Simulation summary

When ZnHg3S4 (P-43m) is calculated with PET-OMat-S (machine-learned potential), the energy of mixing ΔE_mix (reference states: ZnS and HgS, both in space group F-43m) is 11.96 meV per atom. We ran LAK on Zn3HgS4 (P-43m) (remark: doubtful: it includes the strain energy of another functional's geometry) and found that its energy of mixing ΔE_mix (reference states: ZnS and HgS, both in space group F-43m) is 21.58 meV per atom.